DFT results

r²SCAN gives the defect in Si with 1 extra As and 3 extra Si (q = +2, structure 170059) an energy relative to the initial configuration of -0.32 eV.